formula & symmetry & system & functional & remark & work function [eV] \\
\hline
(110)-oriented NiBi$_{2}$ surface & Pa$\bar{3}$ & 6.9 Å film & HSE & - & 4.1 \\
(10$\bar{1}$0)-oriented D019 trinickel aluminide surface & - & 8.7 Å film & HSE & doubtful & 4.5 \\
(110)-oriented ZrV$_{2}$Ru$_{3}$ surface & P4/mmm & 8.4 Å film & mBEEF & - & 4.4 \\
(001)-oriented Co$_{5}$Ni$_{2}$ surface & C2/m & 16.2 Å film & AM05 & - & 3.9 \\
TaSn2S4Se2 & Cm & sheet, 1 layer & rVV10 & doubtful & 5.6 \\
Sc$_{3}$Pd$_{2}$Zn & - & film, in (110) orientation,, about 9 Å thick, with Ni for the outermost Pd & HSE & - & 3.5 \\
(110)-oriented Ag$_{4}$CuAl$_{3}$ surface & P2/m & 9.8 Å film & N12 & - & 4.3 \\
LaYO$_{2}$ & - & film, in (11$\bar{2}$0) orientation,, about 13 Å thick (on the ordered crystal's own axes), with Sc for the outermost La & HSE & doubtful: this k-mesh is coarse for a metal & 2.4 \\
(001)-oriented ordered Mg$_{0.2}$Cd$_{0.8}$O surface & I4/mmm & 11.5 Å film & DFT-LDA & doubtful & 4.9 \\
Hf2As & P-62m & (10-10) surface, 18.7 Å film & HSE & - & 4.0 \\
(110)-oriented LaNi$_{2}$GeSb surface & P4/nmm & 4.3 Å film & r²SCAN & - & 4.1 \\
Hf$_{2}$S (dihafnium sulfide) & P$\bar{3}$m1 & (11$\bar{2}$0) face, 5.1 Å film & HSE & - & 3.5 \\